Simulation summary

[ωB97M-V//r2SCAN+rVV10] H-terminated Si0.5Ge0.5(100)-(2×1) surface with one H per dimer atom, etch step (*Ge)SiF3 + HF(g) + H2O(g) → *GeH + H2O(g) + SiF4(g) (HF breaking the last Si-Ge back bond, with H2O as the proton's relay; once the site has reacted with 2 HF), Si site with initial d(Si–F) = 1.58, 1.59, 1.59 Å and d(Si–Ge) = 2.37 Å, 1.22 nm² supercell (remark: r2SCAN+rVV10 missed its lab check on barriers; a lower path may exist; one random arrangement of the alloy): energy barrier from the adsorbed state = 1.29 eV, transition-state energy vs. reactants at infinite separation = 0.49 eV, reverse barrier from the adsorbed products = 2.33 eV
[rev-vdW-DF2] bare Ir(111) substrate, ordered monolayer of the amine C18H39N (R-NH2 → RNH2*, R = octadecyl), molecules packed at 4.49 per nm², 2 to a cell (remark: this kind of calculation missed its lab check; such tilts were far too large): average cant angle of the tails, measured from the surface normal = 38 deg
[r2SCAN on HSE06 geometries] baddeleyite (ZrO2), complex formed by a substitutional calcium impurity at the zirconium site and a missing oxygen atom, charge +1, spin 1/2, on the O site with 3 Zr at a mean 2.09 Å, about C1 symmetry, nucleus: Zr with 7 O at 2.05 to 2.25 Å, 2.25 Å from the atom with the most spin (remark: this charge is never the stable one; the isotropic part lacks core polarization; in a test radical the isotropic part was over 25% off the all-electron value): Zr-91 spin-dipolar hyperfine constant A_dip (A∥ = A_iso + 2A_dip) = 0.41 MHz
[RPBE on r2SCAN geometries] Ga atom occupying an Ni site in amorphous Ni55W45, site average (remark: not checked against measurements; a learned potential made the glass): formation energy of the substitutional atom, bulk Ga and Ni references = -0.16 eV
[harmonic transition-state theory on rev-vdW-DF2] SiH2Cl2* → SiHCl2* + H* on CsCl-type RuSi(110), Ru/Si termination, 2.1 C(CH2)3 per nm² precoverage, 0.97 nm² cell, tmm: trimethylenemethane (remark: this method missed its lab check on clean surfaces' barriers; the surface itself rearranges; the layer rearranges into a higher form than its reference, and a lower one may exist; an adsorbed state may be short-lived; it may split as it lands): log10 kf(200 °C) in s⁻¹ = 11.2, log10 kf(300 °C) in s⁻¹ = 11.5, log10 kf(400 °C) in s⁻¹ = 11.8
[hybrid DFT (HSE06)] Si, complex formed by a bismuth substitutional and a zinc substitutional, lowest-energy configuration for each charge state: formation energy relative to the unstrained crystal at -1.5% hydrostatic volume strain, charge -1, Fermi energy at the valence band edge = 152 meV, formation energy relative to the unstrained crystal at +1.5% hydrostatic volume strain, charge -1, Fermi energy at the valence band edge = -151 meV, formation energy shift for q = -1 at EF = EV under -2% in-plane biaxial strain on (001), energetically preferred orientation = 148 meV, formation energy shift for q = -1 at EF = EV under +2% in-plane biaxial strain on (001), energetically preferred orientation = -433 meV, change in defect formation energy at -1% strain under uniaxial stress along [110] for charge state -1, most favorable orientation, Fermi level at the VBM = -21 meV, change in defect formation energy at +1% strain under uniaxial stress along [110] for charge state -1, most favorable orientation, Fermi level at the VBM = -105 meV
[RPBE//r2SCAN+rVV10] (0001)-oriented β-Si3N4 covered by OH and NH species at respective areal densities of 6.0 and 6.0 per nm², etch step (*N)2(*NH)Si(OH) + HF(g) + NH3(g) → (*N)2(*NH)SiF + H2O(g) + NH3(g) (HF replacing OH, with NH3 as the proton's relay), periodic slab with a lateral area of 1.50 nm² (remark: not checked against measurements; the surface is metastable, as it has a lower form): relative energy of the separated products (separated reactants = 0) = -0.42 eV, ΔE_rxn from isolated reactants to adsorbed products (before desorption) = -0.86 eV, E(both gaseous products desorbed) − E(both adsorbed) = 0.44 eV
[rev-vdW-DF2//r2SCAN+rVV10] initially bare 4H-SiC(11-20), after adsorbing 1.9 Br per nm², reaction 1/2 Br2(g) → Br(surface), 1.07 nm² cell (remark: r2SCAN+rVV10 missed its lab check on metals): average reaction energy from zero to this coverage = -1.83 eV